Simulation summary

the aqueous-phase attack of the HF2⁻ ion that cleaves the Si–N bond of SiF3-N(SiH3)2 (a cluster representing silicon nitride) (microsolvated by 4 extra waters, 1 mol/L etchant, associative route) was studied in LC-ωPBE-D3(BJ)/SMD//B3LYP-D4 (remark: this method missed its lab check; ωB97M-V's Si-N barriers are far below those from measured etch rates), where its Gibbs energy barrier at 25 °C (largest rise from the reactants or any minimum reached first) equals 32.5 kJ/mol and its log10 of the Eyring rate per bond in s⁻¹ (25 °C, 1 mol/L of etchant) equals 7.1.

Within LC-ωPBE-D3(BJ)/SMD//B3LYP-D4, breaking of the Ge–O bond of cluster Ge(GeH3)3–OGeH3 (model of the native oxide on germanium) by HF in water (microsolvated by 3 extra waters, 1 mol/L etchant, associative route) (remark: this method missed its lab check; rough, as its top isn't a saddle) is found to have a Gibbs energy barrier at 25 °C (largest rise from the reactants or any minimum reached first) of 63.4 kJ/mol and a log10 of the Eyring rate per bond in s⁻¹ (25 °C, 1 mol/L of etchant) of 1.7.

Within PBE0-D3(BJ)/SMD//B3LYP-D4, the aqueous cleavage of the Sc-O bond of Sc(OH)2(H2O)-OSi(OH)3 (a cluster model of a silicate of Sc) by H2O2 (keeping its O-O bond) (3 further explicit waters, etchant at 1 mol/L, a path on which the metal first binds the new group) (remark: this method missed its lab check; the metal has fewer neighbors than in many solids, so may react far more easily than its film; the metal may hold too few waters; ωB97M-V's barriers on metals are below measured ones; forms with a further bridge, which can be much lower, were left out) is found to have a Gibbs energy barrier at 25 °C (largest rise from the reactants or any minimum reached first, even off the path) of 42.8 kJ/mol and a log10 of the Eyring rate per bond in s⁻¹ (25 °C, 1 mol/L of etchant) of 5.3.

the aqueous oxidation of the Si-H bond of Si-H at a corner of a ten-atom cage cut from silicon and capped with H, as on a (111) face (a cluster model of silicon) by H2O2 with HF (3 further explicit waters, etchant at 1 mol/L, its parts already together, one-step oxidation) was studied in PBE0-D3(BJ)/SMD//B3LYP-D4 (remark: this method missed its lab check), where its Gibbs energy barrier at 25 °C (largest rise from the reactants or any minimum reached first) equals 131.4 kJ/mol and its log10 of the Eyring rate per bond in s⁻¹ (25 °C, 1 mol/L of preassociated etchant) equals -10.2.

Al-N bond breaking by HCl(aq) in AlN modeled as an Al(OH)2(H2O)-NHAl(OH)2(H2O) cluster (3 additional explicit water molecules, 1 M preassociated etchant, direct pathway without adduct formation) was studied in LC-ωPBE-D3(BJ)/SMD//B3LYP-D4 (remark: this method missed its lab check; the metal has fewer neighbors than in many solids, so may react far more easily than its film; the metal may hold too few waters; ωB97M-V's barriers on metals are below measured ones; forms with a further bridge, which can be much lower, were left out), where its Gibbs energy barrier at 25 °C (largest rise from the reactants or any minimum reached first) equals 61.8 kJ/mol and its log10 of the Eyring rate per bond in s⁻¹ (25 °C, 1 mol/L of preassociated etchant) equals 2.0.

the aqueous oxidation of the Si-Si bond of SiH-Si at a corner of a ten-atom cage cut from silicon and capped with H, as on a (111) face (a cluster model of silicon) by peracetic acid with HF (+3 explicit H2O, [preassociated etchant] = 1 M, stepwise oxidation) was studied in ωB97M-V/SMD//B3LYP-D4 (remark: this method missed its lab check), where its Gibbs energy barrier at 25 °C (largest rise from the reactants or any minimum reached first) equals 117.5 kJ/mol and its log10 of the Eyring rate per bond in s⁻¹ (25 °C, 1 mol/L of preassociated etchant) equals -7.8.

Within ωB97M-V/C-PCM//B3LYP-D4, breaking of the Si-O bond in SiF3-OAl(OH)3⁻ by HF in aqueous solution, with the anion as a cluster model of a silicate of Al (microsolvated by 3 extra waters, 1 mol/L etchant, associative route) (remark: this method missed its lab check; the metal has fewer neighbors than in many solids, so may react far more easily than its film; the metal may hold too few waters; forms with a further bridge, which can be much lower, were left out) is found to have a Gibbs energy barrier at 25 °C (largest rise from the reactants or any minimum reached first) of 32.5 kJ/mol and a log10 of the Eyring rate per bond in s⁻¹ (25 °C, 1 mol/L of etchant) of 7.1.

Within LC-ωPBE-D3(BJ)/SMD//B3LYP-D4, the aqueous cleavage of the Si-H bond of SiH(NH2)2-H (a cluster model of hydrogen-rich nitride or polysilazane) by F⁻ (extra explicit waters: 3, etchant: 1 M, mechanism: associative, path: alternative to the lowest found) (remark: this method missed its lab check) is found to have a Gibbs energy barrier at 25 °C (largest rise from the reactants or any minimum reached first) of 104.9 kJ/mol.

the reaction of Sc(OH)2(H2O)–NHSc(OH)2(H2O) (model compound for ScN) with HF and the H3O⁺ ion that cleaves the Sc–N linkage in water (1 M pre-complexed etchant, +3 explicit H2O, new metal-ligand bond forms first) was studied in ωB97M-V/SMD//B3LYP-D4 (remark: this method missed its lab check; the metal has fewer neighbors than in many solids, so may react far more easily than its film; the metal may hold too few waters; ωB97M-V's barriers on metals are below measured ones; forms with a further bridge, which can be much lower, were left out), where its Gibbs energy barrier at 25 °C (largest rise from the reactants or any minimum reached first) equals 53.9 kJ/mol and its log10 of the Eyring rate per bond in s⁻¹ (25 °C, 1 mol/L of preassociated etchant) equals 3.3.

Within ωB97M-V/SMD//B3LYP-D4, Al-N bond breaking by H2SO4(aq) in AlN modeled as an Al(OH)2(H2O)-NHAl(OH)2(H2O) cluster (1 M pre-complexed etchant, +3 explicit H2O, new metal-ligand bond forms first) (remark: this method missed its lab check; the metal has fewer neighbors than in many solids, so may react far more easily than its film; the metal may hold too few waters; ωB97M-V's barriers on metals are below measured ones; forms with a further bridge, which can be much lower, were left out) is found to have a Gibbs energy barrier at 25 °C (largest rise from the reactants or any minimum reached first) of 76.4 kJ/mol and a log10 of the Eyring rate per bond in s⁻¹ (25 °C, 1 mol/L of preassociated etchant) of -0.6.

the aqueous cleavage of the Ge-F bond of Ge(OH)3-F by HF (3 further explicit waters, etchant at 1 mol/L, an alternative to the lowest path found, associative path) was studied in DLPNO-CCSD(T)/CBS//B3LYP-D4 plus ωB97M-V/SMD solvation (remark: this method missed its lab check), where its Gibbs energy barrier at 25 °C (largest rise from the reactants or any minimum reached first) equals 50.3 kJ/mol.

Within ωB97M-V/C-PCM//B3LYP-D4, the aqueous cleavage of the Si-O bond of Si(OSiH3)(OH)2-OH (a cluster model of SiO2) by H2F3⁻ (3 further explicit waters, etchant at 1 mol/L, associative path) (remark: this method missed its lab check) is found to have a Gibbs energy barrier at 25 °C (largest rise from the reactants or any minimum reached first) of 47.8 kJ/mol and a log10 of the Eyring rate per bond in s⁻¹ (25 °C, 1 mol/L of etchant) of 4.4.